CuZn₂InSe₄ (I-42m); r²SCAN+rVV10; volumetric mass density: 5.57 g/cm3; E_coh: 3.30 eV/atom
ScNi2Ga (Fm-3m); GGA-PBEsol; volumetric mass density: 7.29 g/cm3; density of states at the Fermi level: 0.59 per eV per atom
ThBi (Fm-3m); r²SCAN; volumetric mass density: 10.71 g/cm3; decomposition energy ΔEd (compound minus competing phases): -3 meV atom⁻¹; E_coh: 4.86 eV/atom; density of states at the Fermi level: 0.82 per eV per atom
CsIO3 (R3m); r²SCAN; volumetric mass density: 4.96 g/cm3; decomposition energy ΔEd (compound minus competing phases): -84 meV atom⁻¹; E_coh: 3.11 eV/atom [experiment: CsIO3 (monoclinic): density = 4.85 g/cm³]
awaruite (FeNi₃); r²SCAN; volumetric mass density: 8.87 g/cm3; decomposition energy ΔEd (compound minus competing phases): -29 meV atom⁻¹; E_coh: 4.79 eV/atom; density of states at the Fermi level: 0.61 per eV per atom
TlSr2F2 (I4/mmm); r²SCAN+rVV10; volumetric mass density: 5.87 g/cm3; decomposition energy ΔEd (compound minus competing phases): 63 meV atom⁻¹; E_coh: 4.32 eV/atom
CsTe₂O₆ (R-3m); r²SCAN; volumetric mass density: 5.66 g/cm3; decomposition energy ΔEd (compound minus competing phases): -98 meV atom⁻¹; E_coh: 3.76 eV/atom
Na₃Ac₃Se₂S₄ (P-3m1); r²SCAN; volumetric mass density: 5.04 g/cm3; decomposition energy ΔEd (compound minus competing phases): 9 meV atom⁻¹; E_coh: 4.63 eV/atom
CaRh₂P₂ (I4/mmm); r²SCAN; volumetric mass density: 6.57 g/cm3; decomposition energy ΔEd (compound minus competing phases): 33 meV atom⁻¹; E_coh: 5.01 eV/atom; density of states at the Fermi level: 0.62 per eV per atom
YbRhIn₅ (P4/mmm); r²SCAN; volumetric mass density: 8.87 g/cm3; decomposition energy ΔEd (compound minus competing phases): -26 meV atom⁻¹; E_coh: 3.30 eV/atom; density of states at the Fermi level: 0.38 per eV per atom
NaLi₂Au (Fm-3m); r²SCAN; volumetric mass density: 5.46 g/cm3; decomposition energy ΔEd (compound minus competing phases): 47 meV atom⁻¹; E_coh: 2.21 eV/atom; density of states at the Fermi level: 0.30 per eV per atom
RaGaGeH (P3m1); r²SCAN; volumetric mass density: 6.75 g/cm3; decomposition energy ΔEd (compound minus competing phases): -10 meV atom⁻¹; E_coh: 3.15 eV/atom
LaSbS (I4/mmm); GGA-PBEsol; volumetric mass density: 6.35 g/cm3; density of states at the Fermi level: 0.11 per eV per atom
Bi₂MgI₂ (R-3m); r²SCAN+rVV10; volumetric mass density: 6.22 g/cm3; decomposition energy ΔEd (compound minus competing phases): 53 meV atom⁻¹; E_coh: 2.64 eV/atom
LaPt2B (P6222); r²SCAN; volumetric mass density: 12.63 g/cm3; decomposition energy ΔEd (compound minus competing phases): -14 meV atom⁻¹; E_coh: 6.38 eV/atom; density of states at the Fermi level: 0.26 per eV per atom
KNa₅Te₂F₂ (P4/mmm); r²SCAN; volumetric mass density: 3.38 g/cm3; decomposition energy ΔEd (compound minus competing phases): 38 meV atom⁻¹; E_coh: 3.10 eV/atom
Rb2SnO3 (Cmcm); r²SCAN; volumetric mass density: 4.88 g/cm3; decomposition energy ΔEd (compound minus competing phases): -43 meV atom⁻¹; E_coh: 3.97 eV/atom
Zr₃Ga (I-4); r²SCAN; volumetric mass density: 6.66 g/cm3; E_coh: 5.34 eV/atom; density of states at the Fermi level: 0.971 per eV per atom
monoclinic Zn₃(BO₃)₂; r²SCAN; volumetric mass density: 4.25 g/cm3; E_coh: 5.15 eV/atom
GaAlSe2 (P-3m1); r²SCAN+D4; volumetric mass density: 4.23 g/cm3; decomposition energy ΔEd (compound minus competing phases): 48 meV atom⁻¹
BaI₂ (Fm-3m); r²SCAN+rVV10; volumetric mass density: 4.63 g/cm3; decomposition energy ΔEd (compound minus competing phases): 34 meV atom⁻¹; E_coh: 3.77 eV/atom [experiment: BaI2 (Pnma): density = 5.15 g/cm³ (printed as specific gravity), cohesive energy = 237 kcal/mol]
YTe5 (P4/nmm); r²SCAN+rVV10; volumetric mass density: 6.31 g/cm3; E_coh: 3.47 eV/atom; density of states at the Fermi level: 0.406 per eV per atom
AgRhS₂ (R3m); r²SCAN; volumetric mass density: 6.29 g/cm3; decomposition energy ΔEd (compound minus competing phases): 38 meV atom⁻¹; E_coh: 3.98 eV/atom
Ac2O2(C4O4) (C2/m); r²SCAN+rVV10; volumetric mass density: 5.80 g/cm3; decomposition energy ΔEd (compound minus competing phases): 300 meV atom⁻¹; E_coh: 6.60 eV/atom